La8As3P3N [R-3m], O_P, 1 of 6 replaced by GGA-PBEsol => density of states within about 0.4 eV of the Fermi level 0.578 states/eV per atom
GaInYLa [P4mm], neutral V_Y, supercell size: 32 atoms by HSE => density of states within about 0.4 eV of the Fermi level 0.475 states/eV per atom
GaZnRu2Sc4 [R-3m] by GGA-PBEsol => density of states within about 0.4 eV of the Fermi level 0.560 states/eV per atom
Cu3BaO4 [Cmmm], Lu_Ba, 1 of 4 replaced by GGA-PBEsol (remark: doubtful: the moment doesn't fit the electron count, so bands are partly filled on this k-mesh) => density of states within about 0.4 eV of the Fermi level 0.338 states/eV per atom, spin polarisation near the Fermi level 1.51 %, net spin moment of the cell 1.686 μB, largest spin moment on one atom 0.235 μB
CrNbCN [P4/mmm] by GGA-PBEsol => density of states within about 0.4 eV of the Fermi level 0.384 states/eV per atom, largest spin moment on one atom 2.146 μB
SnMo2WS8 [P3m1], neutral S_Mo (site 1 of 2), supercell size: 36 atoms by rVV10 => density of states within about 0.4 eV of the Fermi level 0.161 states/eV per atom
Al3Ru4Mo [I4/mmm], neutral Ru_Mo, supercell size: 32 atoms by HISS => density of states within about 0.4 eV of the Fermi level 0.282 states/eV per atom
W6Ta5Hf [C2/m], neutral Ta_W (14-fold site), supercell size: 24 atoms by r2SCAN+SOC => density of states within about 0.4 eV of the Fermi level 0.895 states/eV per atom
BiAu7 [Fm-3m], Sn_Bi, 1 of 4 replaced by r2SCAN+D3(BJ)-ATM+SOC => density of states within about 0.4 eV of the Fermi level 0.334 states/eV per atom
Pd8InAl2 [P-1], neutral Pd vacancy (next to 1 Al, 2 In and 9 Pd), 33-atom cell by HISS => density of states within about 0.4 eV of the Fermi level 0.269 states/eV per atom
Hf5Si4 [P63/mcm] by rev-vdW-DF2 => density of states within about 0.4 eV of the Fermi level 0.444 states/eV per atom
AgSrSi [I-4m2], neutral N_i, supercell size: 30 atoms by HSE => density of states within about 0.4 eV of the Fermi level 0.429 states/eV per atom
ScS [P63/mmc], W_Sc, 1 of 18 replaced by r2SCAN-L => density of states within about 0.4 eV of the Fermi level 0.594 states/eV per atom
PtIn6 [P4/mmm] by LDA (VWN) => density of states within about 0.4 eV of the Fermi level 0.481 states/eV per atom
AuYSi [P31m], Ag_Au, 1 of 9 replaced by r2SCAN+SOC => density of states within about 0.4 eV of the Fermi level 0.183 states/eV per atom
PtIrCaSi2 [Cmme] by DFT-LDA => density of states within about 0.4 eV of the Fermi level 0.366 states/eV per atom
Sc6As2P3S [P-1] by GGA-PBEsol => density of states within about 0.4 eV of the Fermi level 0.212 states/eV per atom
CuZnO2 [P4/mmm] by GGA-PBEsol => density of states within about 0.4 eV of the Fermi level 0.367 states/eV per atom, shear modulus (Hill average) 56.64 GPa, Young's modulus (Hill average) 155.0 GPa, energy of mixing from ZnO and CuO in the Fm-3m structure 1.706 meV/atom, Poisson's ratio (Hill average) 0.368, longitudinal speed of sound in a polycrystal 6.193 km/s
RhMoP [Pnma], neutral V_Rh, supercell size: 24 atoms by HSE => density of states within about 0.4 eV of the Fermi level 0.331 states/eV per atom
Mo2Zr2C3 [P-1], B_C (next to 3 Mo and 3 Zr), 1 of 15 replaced by GGA-PBEsol => density of states within about 0.4 eV of the Fermi level 0.446 states/eV per atom
In2Ni2Mg3 [R-3m], neutral V_In, supercell size: 28 atoms by HSE => density of states within about 0.4 eV of the Fermi level 0.298 states/eV per atom
1T-NbS2 [P-3m1], Mg substituting for Nb, 25% Mg by HSE06+D3(BJ) => density of states within about 0.4 eV of the Fermi level 0.235 states/eV per atom
Pt10Na3Si5 [R32] by MN15-L => density of states within about 0.4 eV of the Fermi level 0.325 states/eV per atom
Zr2Pd9Ag [P4/mmm], Co substituting for Pd (site 3 of 4), 1 in 18 by GGA-PBEsol => density of states within about 0.4 eV of the Fermi level 0.642 states/eV per atom, spin polarisation near the Fermi level -19.59 %, net spin moment of the cell 1.765 μB, largest spin moment on one atom 1.373 μB
SrRhGa6 [P4/mmm] by r²SCAN => density of states within about 0.4 eV of the Fermi level 0.320 states/eV per atom
Sn5Ge8Si [Cm], Bi_Sn (site 2 of 5), 1 of 15 replaced by GGA-PBEsol => density of states within about 0.4 eV of the Fermi level 0.161 states/eV per atom
ordered Hf0.5Zr0.5PdGe [Cm] by HSE => density of states within about 0.4 eV of the Fermi level 0.207 states/eV per atom
Ba4BiSe2 [I41/amd], S substituting for Se, 1 in 8 by GGA-PBEsol => density of states within about 0.4 eV of the Fermi level 0.664 states/eV per atom
PtZrSi [P63mc] by r²SCAN => density of states within about 0.4 eV of the Fermi level 0.242 states/eV per atom
AlGaAu2Y [P4/nmm], neutral V_Au (4-fold site), supercell size: 30 atoms by HSE => density of states within about 0.4 eV of the Fermi level 0.399 states/eV per atom
fluorite-type PtAl2 [Fm-3m] by r2SCAN+rVV10 => density of states within about 0.4 eV of the Fermi level 0.373 states/eV per atom
Zr2Br3Cl3 [P-62m], Te substituting for Br, 1 in 9 by rVV10 => density of states within about 0.4 eV of the Fermi level 0.229 states/eV per atom